Simulation summary

YScAl4N6 (Cm), +0.75% biaxial strain in the (001) plane
functional: SCAN
theoretical E_g^dir: 2.137 eV

Eu3CoTa2O9 (P-3m1)
functional: PBE+U
enthalpy of formation: -3.16 eV/atom

ScB₅N₆ (P3m1)
functional: GFN1-xTB (tight binding)
volume: 10.0 Å³/atom

LaB2C2 (P4/mbm), +1.5% uniaxial strain along [110], other dimensions held
functional: PET-OMAD-S (machine-learned potential)
strain-induced change in total energy: 3.985 meV per atom
uniaxial tensile stress (negative in compression): 7.005 GPa

MnNi₂Si (P4₂/mmc)
functional: PET-OMat-S (machine-learned potential)
remark: not the ground state
volume: 11.6 Å³/atom

VC (Fm-3m), on the lattice of TaC
functional: PET-OMat-S (machine-learned potential)
bulk modulus B_0: 116 GPa

CoAl2 (P-3m1)
functional: r2SCAN
net spin moment: 0.29 μ_B/atom

VNbCN (P3m1), +3% biaxial strain in the (0001) plane
functional: PET-OMat-S (machine-learned potential)
strain-induced change in total energy: 29.44 meV per atom
average in-plane stress (tensile positive): 14.99 GPa

SnSi2Ge3 (I-4m2), -0.75% biaxial strain in the (001) plane
functional: GFN1-xTB (tight binding)
remark: without LO-TO splitting
ω_max(Γ): 346 cm^-1

PbCdSeTe (R3m)
functional: MACE-MPA-0 (machine-learned potential)
G_VRH: 14.91 GPa
modulus of elasticity (Hill average): 39.54 GPa
stiffness matrix element C11: 60.49 GPa
stiffness matrix element C12: 32.69 GPa
stiffness matrix element C13: 25.63 GPa
stiffness matrix element C33: 53.21 GPa

lutetium niobate (P-4m2), at 12 GPa
functional: r2SCAN
volumetric strain: -5.438 %

CuMn₂BiTe₄ (Cm), +3% biaxial strain in the (010) plane
functional: PBE
largest Bi–ligand distance in the first coordination shell: 3.179 Å
perpendicular strain ε_⊥ along the (010) normal: -3.246 %

phosphorus (Cmce), +2.4% biaxial strain in the (010) plane, other dimensions held
functional: PBE+D3(BJ)
mean nearest-neighbour (NN) spacing: 2.250 Å
minimum distance from P to its nearest neighbors: 2.250 Å
largest P–ligand distance in the first coordination shell: 2.257 Å

HfVO₄ (P4/mmm)
functional: r2SCAN
volume: 9.8 Å³/atom

Sr₄GeBr₄ (P-43m)
functional: PBE
enthalpy of formation: -1.60 eV/atom

In₃PAsSb (Imm2), -0.75% biaxial strain in the (001) plane
functional: PBEsol+D3
volume: 28.9 Å³/atom

zirconium oxide (P4₂/nmc)
functional: r2SCAN
a-axis lattice constant: 3.601 Å
lattice parameter c: 5.228 Å
ρ_calc: 6.035 g/cm3
mean nearest-neighbour (NN) spacing: 2.074 Å
observed: a = 5.11 Å (tetragonal, face-centred fluorite-type cell), density 6.1 g/cm³ (tetragonal, theoretical density)

LiZnF3 (Cmcm)
functional: PET-MAD-S 1.6 (machine-learned potential)
enthalpy of formation: -2.78 eV/atom

B2 FeTi
functional: EAM (force field)
bulk modulus B_0: 141 GPa

SnSi5 (Imm2), at 1.5 GPa
functional: BLYP
theoretical E_g^dir: 0.820 eV

Ta₅NbN₃ (Cm), -1% biaxial strain in the (001) plane
functional: PBE
average DOS within approximately ±0.2 eV of the Fermi level: 0.364 states/eV per atom
strain-induced change in total energy: 3.777 meV per atom
average in-plane stress (tensile positive): -4.689 GPa

ScCu₂AlO₄ (P-3m1)
functional: PBE
frequency of the lowest Γ-point optical mode (negative values denote imaginary frequencies): 62.14 cm^-1

molybdenum(IV) sulfide, two-dimensional crystal
functional: RPBE
average in-plane Young's modulus of the sheet: 119.1 N/m

beta-tetrabromosilane, +1.5% biaxial strain in the (100) plane
functional: rev-vdW-DF2
theoretical bandgap energy: 3.74 eV